Computed values

| Compound | Symmetry | System | Theory | Remark | E_vac − EF [eV] |
|---|---|---|---|---|---|
| (110) BaY₂Ag₃ surface | P4/mmm, No. 123 | film 10.5 angstroms in thickness | r2SCAN+rVV10 | - | 2.94 |
| AuGa | Pnma | (110) surface, 6.2 Å film | HSE06 | - | 4.38 |
| (110) MgTi₂Nb surface | P4/mmm, No. 123 | film 11.7 angstroms in thickness | r²SCAN | - | 4.28 |
| (110) Mn₅FeCo₄ surface | P4/mmm, No. 123 | film 4.0 angstroms in thickness | PBEsol+SOC | - | 4.05 |
| (100) BaSrCa₂Sb₂O surface | I4mm, No. 107 | film 12.0 angstroms in thickness | r2SCAN+rVV10 | - | 3.08 |
| TiNi2Sn | Fm-3m | (110) surface, 6.4 Å film | N12 | - | 4.04 |
| (100) CaNi₃Sb₂ surface | C2/m, No. 12 | film 7.1 angstroms in thickness | LDA | - | 4.15 |
| (112̄0) CaMgAu₂ surface | R3̄m, No. 166 | film 9.3 angstroms in thickness | MGGAC | - | 3.72 |
| (110) Sc₆As₂S surface | C2/m, No. 12 | film 14.1 angstroms in thickness | r²SCAN | - | 3.42 |
| (001) CoCu₂ surface | I4/mmm, No. 139 | film 16.5 angstroms in thickness | PBEsol | - | 4.72 |
| Zr₃O | - | (112̄0) slab, ca. 11 Å thick, outermost zirconium exchanged for titanium | MVS | doubtful | 3.29 |
| (100) HfTi₂C surface | Cmmm, No. 65 | film 4.6 angstroms in thickness | mBEEF | - | 3.97 |
| SrScP | - | (100) slab, film thickness ~10 Å, plane indexed on the ordered lattice | HSE06 | - | 3.13 |
| (110) Ca₄ZnAl surface | P4/mmm, No. 123 | film 5.2 angstroms in thickness | HSE06 | - | 2.79 |
| Au3Ag2 | I4/mmm | (110) surface, 8.1 Å film | HSE06 | - | 4.52 |
| (101̄0) Ca₃PdIn₃Ge₂ surface | P6̄2m, No. 189 | film 12.6 angstroms in thickness | PBEsol | - | 3.27 |
| (101) Rh₂In₂Sn surface | P4/mbm, No. 127 | film 11.4 angstroms in thickness | PBEsol | - | 4.51 |
| (100) CaRhGa₃ surface | I4mm, No. 107 | film 10.5 angstroms in thickness | r2SCAN+rVV10 | - | 3.96 |
| Mg4Pt3 | R-3m | (0001) surface, 7.1 Å film | r2SCAN+SOC | - | 3.23 |
| VWSn | I4/mmm | (110) surface, 4.5 Å film | HISS | doubtful | 4.63 |
| (100) Pd₅Te₂ surface | C2/m, No. 12 | film 12.4 angstroms in thickness | HSE06 | doubtful: the cells may differ in a second way, such as a distortion that only some of them made, so their differences needn't come from the stated change | 4.97 |
| (101̄0) LaNi₂Ga surface | P6₃/mmc, No. 194 | film 10.8 angstroms in thickness | PBEsol | - | 3.52 |
| (100) BaGa surface | I4/mmm, No. 139 | film 7.3 angstroms in thickness | HSE06 | - | 2.83 |
| (001) Pd₆Au₅Al surface | Immm, No. 71 | film 18.7 angstroms in thickness | BEEF-vdW | - | 5.29 |